Simulation summary

[LAK on r2SCAN geometries] low-density amorphous InGaZnO4 (4.75 g/cm³), O atom (bonded to 1 In, 1 Ga and 1 Zn; 2.69 Å from the defect) at interstitial H (charge -1; as a hydroxyl; nearest metals Ga at 2.4 Å, In at 2.5 Å, In at 2.6 Å, In at 2.8 Å and Ga at 3.0 Å) (remark: such values missed their lab check; a learned potential made the glass; it may ionize in a larger cell; metals trap two of the electrons, and in HSE06 such forms are almost never as stable as charge +1; the sign means little, as η is near 1): ¹⁷O quadrupolar coupling constant C_Q = -4.92 MHz